Computed values

When Co₉Cl [I4/mmm, tetragonal] is calculated with PBE, the magnetization M is 1.51 μB per atom.
When Li2MgPb [Fm-3m] is calculated with r2SCAN+rVV10, the magnetization M is 0.00 μB per atom.
When NaInS2 [I41/amd] is calculated with PBE, the magnetization M is 0.00 μB per atom.
We ran r2SCAN on cesium chromium trichloride [I4/mmm, tetragonal] and found that its magnetization M is 0.00 μB per atom.
We ran r2SCAN on KCo4S4 [Cmmm] and found that its magnetization M is 0.56 μB per atom.
We ran PBEsol on AlTa₄C₃ MAX phase and found that its magnetization M is 0.00 μB per atom.
We ran HSEsol on NaCdSb [P63/mmc] and found that its magnetization M is 0.00 μB per atom.
When Zn₂GeON₂ [Cmc2₁, orthorhombic] is calculated with r2SCAN, the magnetization M is 0.00 μB per atom.